compound	space group	system	theory	remark	result
cubic Laves phase CuBe2	-	-	LAK	not checked against measurements	resistivity–mean free path product, constant-λ approximation 13.4 ×10⁻¹⁶ Ω m²
gaseous SiHCl3	-	name: trichlorosilane (TCS)	ωB97X-D3(BJ)	-	ZPE 0.392 eV; lowest harmonic frequency 175 cm⁻¹; harmonic wavenumber of the highest-frequency mode 2341 cm⁻¹
ZrO2	Pca21	interstitial P	DFT-HSE06	a lower state may be missing; the guest may have taken a host atom's site; the host's gap may be too narrow; this method missed its lab check	(1+/3-) CTL above the VBM 3.88 eV; (1+/3-) CTL below the CBM 1.65 eV
Ir (iridium)	Fm-3m	vacancy-assisted lithium migration, substituting for Ir, as a complex with a vacant Ir site	optB86b-vdW on r2SCAN geometries	the same calculation in r2SCAN missed its lab check on differences between solutes	Ea for diffusion, equilibrium cv 4.13 eV; activation energy of diffusion at a fixed vacancy concentration 2.38 eV
the aqueous cleavage of the Si-N bond of Si(NH2)3-NH2 (a cluster model of silicon nitride) by HF	-	3 further explicit waters, etchant at 1 mol/L, an alternative to the lowest path found, associative path	LC-ωPBE-D3(BJ)/SMD//B3LYP-D4	this method missed its lab check; ωB97M-V's Si-N barriers are far below those from measured etch rates	Gibbs free energy barrier at 25 °C (largest rise from the reactants or any preceding minimum) 23.4 kJ/mol
aqueous oxidation of the Si-Si bond of SiH3-SiH3 (a cluster model of silicon) by peracetic acid	-	oxidation by a one-step mechanism, 1 mol dm⁻³ etchant, 3 explicit water molecules added	ωB97M-V/C-PCM//B3LYP-D4	this method missed its lab check	Gibbs free energy barrier at 25 °C (largest rise from the reactants or any preceding minimum) 133.7 kJ/mol; log10 of the pseudo-first-order Eyring rate constant per bond in s⁻¹ at 25 °C and 1 mol/L etchant -10.6
α-cristobalite SiO2(101) with 4.9 Si-CH3 per nm²	-	O atom (in CO; bonded to C) of reacted CO (turned into C2H3O (with CH3 from the slab, on Si)), coverage 0.61 per nm²	r2SCAN ΔSCF on r2SCAN+rVV10 geometries	its lab check passed, but had no case like this; other products may be lower	O 1s core-electron binding energy (CEBE) from the adsorbate-free substrate's vacuum level on a scale anchored to one measured line 536.82 eV; ΔBE(O 1s) vs. the substrate peak 0.00 eV; initial-state contribution to the O 1s core-level shift relative to the substrate peak 0.20 eV; O 1s core-level shift from the substrate line (final-state part only) -0.20 eV
surface reaction COOH_ads → CO2_ads + H_ads on single-crystal Mo(110)	-	-	harmonic transition-state theory on r2SCAN+rVV10//rev-vdW-DF2	the same calculation in rev-vdW-DF2 missed its lab check on barriers	log10(k1/s⁻¹), forward step, T = 200 °C 6.2; log10(k1/s⁻¹), forward step, T = 300 °C 7.3; log10(k1/s⁻¹), forward step, T = 400 °C 8.1; log10(k_rev/s⁻¹) at 300 °C, per site at unit coverages -0.7
interstitial O in amorphous In-Ga-Zn oxide (In:Ga:Zn = 2:3:1)	-	at a site where it rests at charge 0 as a peroxide ion, with O bonded to Ga at 1.94 Å, In at 2.12 Å, and O bonded to Ga at 2.00 Å, In at 2.61 Å, Fermi level at the conduction band minimum, against ½O2	HISS	a learned potential made the glass; not checked against measurements, and a related check on crystals missed; one site in one model	defect formation energy, q = 0 1.22 eV
a-In–Ga–Zn–O with cation ratio In:Ga:Zn = 10:1:1	-	O atom (bonded to 3 In and 1 Zn; 3.79 Å from the defect) at an O vacancy (charge +2; the missing O was bonded to 2 In and 1 Zn; nearest metals In at 2.1 Å, Zn at 2.2 Å, In at 2.6 Å, In at 3.3 Å and In at 3.4 Å)	DFT-r2SCAN	not checked against measurements; a learned potential made the glass; without the cell's charged background, about 0.2 eV higher per unit of positive charge; with the core hole its sign may differ	initial-state O 1s core-level shift (CLS) from the mean O binding energy in the defect-free film -0.32 eV; O 1s BE shift (initial state only, same atom, defective minus pristine) -0.02 eV
the reaction MoH* → Mo* + H* on Si-terminated hexagonal MoSi2(10-11)	-	-	harmonic transition-state theory on RPBE//rev-vdW-DF2	the barrier may be too low, as DFT didn't follow the whole path	log10(k1/s⁻¹), forward step, T = 200 °C 8.7; log10(k1/s⁻¹), forward step, T = 300 °C 9.4; log10(k1/s⁻¹), forward step, T = 400 °C 10.0; log10(k_rev/s⁻¹) at 300 °C, per site at unit coverages 8.4
gas-phase dissociation TaCl5(thf) → TaCl4(thf) + Cl	-	thf: tetrahydrofuran	B2GP-PLYP-D3(BJ)//ωB97X-D3(BJ)	not checked against measurements	bond cleavage energy at 0 K 3.81 eV
nitrogen-doped TiO2 anatase with interstitial hydrogen (1 N in place of O and 1 H_int in 16 formula units)	-	most stable of the arrangements considered, mechanically free, symmetry Pm	DFT-PBEsol	not checked against measurements	frequency of the lowest optical mode at Γ in the 49-atom cell without LO-TO splitting 67 cm⁻¹; highest Γ-point optical phonon frequency (49-atom cell, without LO-TO splitting) 3220 cm⁻¹
amorphous In-Ga-Zn oxide (In:Ga:Zn = 1:3:2)	-	O atom (bonded to 1 In, 1 Ga and 1 Zn; 3.25 Å from the defect) at interstitial H (charge +1; as a hydroxyl; nearest metals Ga at 2.3 Å, Zn at 2.4 Å, Zn at 2.7 Å, Zn at 2.7 Å and Ga at 3.2 Å)	LAK on r2SCAN geometries	such values missed their lab check; a learned potential made the glass	¹⁷O NMR quadrupolar coupling parameter C_Q 4.96 MHz
wurtzite ZnO with Be on 8.33% of the cation sites	-	(0001) film at +2% biaxial strain, one quasi-random Zn44Be4O48 cell	DFT (LDA)	the same calculation in r2SCAN+rVV10 missed its lab check	ε∞ perpendicular to c 4.72; high-frequency dielectric constant parallel to the c axis 4.73
amorphous SiO_x network with stoichiometry x = 1.75 (represented by Si40O70)	-	reaction Si-O + H2O → Si-OH + H-O of one molecule with one Si-O bond, one typical bond, r = 1.62 Å, θ(Si–O–Si) = 127°, nearest neighbors of attacked Si: 4 O, of leaving O: 2 Si	r2SCAN on r2SCAN+rVV10 geometries	barely checked against measurements; the glass is a bond-switching model; probably about 0.2 eV too low, to judge by coupled cluster on molecules	saddle-point energy (isolated molecule + pristine glass taken as zero) 1.44 eV; ΔE‡ relative to the molecule's lowest minimum beside the bond 1.70 eV